First-principles data

Calculations on C9H14Cl6N2O4 [P21, no. 4] with LDA yield a computed direct band gap of 3.826 eV.
With r²SCAN, we obtain for NaSr2Ca2B3N6 [Fmmm, no. 69] a m_h* (harmonic average over directions) of 0.802 m₀.
Calculations on AgI3 [R-3m, no. 166] with optB88-vdW yield an atomic volume of 40 A^3/atom.
With r²SCAN, we obtain for Zr5Ga2C3 [R-3m, no. 166] a K_0 of 146 GPa.
Calculations on Pb3GeO8 [P2, no. 3] (-4.5% (001) biaxial strain, out-of-plane dimension fixed) with r²SCAN yield a mean in-plane stress σ_∥ (positive = tensile) of -19.18 GPa.
With r2SCAN50, we obtain for MgBeMn2Te4 [Cm, no. 8] a maximum site-projected spin moment of 4.654 μB.
Calculations on Cr3MnO8 [Cm, no. 8] with HISS yield a maximum site-projected spin moment of 2.760 μB.
Calculations on Co6Ga5Al [Cmmm, no. 65] with MACE-MPA-0 (machine-learned potential) yield a modulus of rigidity (Hill average) of 83.02 GPa, a Young's modulus (Voigt–Reuss–Hill average) of 216.0 GPa, a polycrystalline Poisson's ratio ν (Hill average) of 0.301, a speed of sound (longitudinal, polycrystalline) of 5.859 km s⁻¹, a speed of sound (shear waves, polycrystal) of 3.129 km s⁻¹ and a Debye temperature from elastic constants of 455.8 K.
Calculations on Sc2InS [R-3m, no. 166] (+3% uniaxial strain parallel to [1-100]) with WC yield an electronic DOS in a window of about ±0.2 eV centered on the Fermi energy of 0.523 states/eV per atom and an average v_F of 3.754 10⁵ m/s.
With SG4, we obtain for TaNbW2 [Pmmm, no. 47] (+3% (001) biaxial strain, out-of-plane dimension fixed) an electronic DOS in a window of about ±0.2 eV centered on the Fermi energy of 0.785 states/eV per atom, an average v_F of 6.062 10⁵ m/s, a strain-induced change in total energy of 47.10 meV atom⁻¹ and a mean in-plane stress σ_∥ (positive = tensile) of 14.62 GPa.
With PBEsol+DMFT, we obtain for WFe3Ni4 [I4/mmm, no. 139] (at 8 gigapascals) a long-time d-shell moment in the paramagnet (maximum over sites) of 1.927 μB and a max. instantaneous d moment of 2.418 μB.
Calculations on MnReIr8 [P4/m, no. 83] (uud spin arrangement) with r²SCAN (remark: doubtful) yield a ΔE vs. the calculation with initially parallel spins of 10.88 meV per Mn atom.
Calculations on AgAu5In4Sb4 [P-1, no. 2] (at 3 gigapascals) with LDA yield an electronic DOS in a window of about ±0.4 eV centered on the Fermi energy of 0.368 states/eV per atom.
Calculations on RbFeSe2 [C2/c, no. 15] with GGA-PBEsol yield a ΔH_f of -0.7 eV per atom.
Calculations on InGeTe3 [R-3] with r2SCAN+D3(BJ) yield an atomic volume of 32 A^3/atom.
Calculations on Ge2TiTe4 [C2/m, no. 12] with HSE (remark: doubtful: the average over energy may be far from the value at the Fermi level itself, and can even change the other way) yield an electronic DOS in a window of about ±0.2 eV centered on the Fermi energy of 0.063 states/eV per atom.
Calculations on Mg2Zn3S4Te [R3m, no. 160] with PET-OMAD-S (machine-learned potential) (remark: without LO-TO splitting) yield a top zone-centre optical mode of 384 1/cm.
With PET-MAD-S 1.6 (machine-learned potential), we obtain for Sc7Ge2Te2 [Imm2, no. 44] (+1.5% uniaxial strain parallel to [001]) a strain-induced change in total energy of 1.315 meV atom⁻¹ and a σ_uniaxial (tensile > 0) of 1.221 GPa.
With mBJ, we obtain for Sr2GeO2Se2 [C2/m, no. 12] (keeping the Sr2GeO2S2 lattice) a computed direct band gap of 2.664 eV.
With GGA-PBEsol, we obtain for TaNb2CN2 [P-3m1] an atomic volume of 11 A^3/atom.
With r²SCAN, we obtain for Ta2RuPt [Cmmm, no. 65] an atomic volume of 16 A^3/atom.
With LDA, we obtain for C13H10N4O5 [C2, no. 5] (at 2 gigapascals) (remark: doubtful) an average electron effective mass of 2.86 m₀.
With AM05, we obtain for Rb2BaPb2Te4 [C2/m] (on the lattice of Cs2BaPb2Te4) a computed band gap of 0.8 eV.
With GGA-PBEsol, we obtain for NbB12 [Fm-3m, no. 225] a polycrystalline Poisson's ratio ν (Hill average) of 0.210, a speed of sound (longitudinal, polycrystalline) of 11.27 km s⁻¹, a speed of sound (shear waves, polycrystal) of 6.833 km s⁻¹ and a Debye temperature from elastic constants of 1147 K.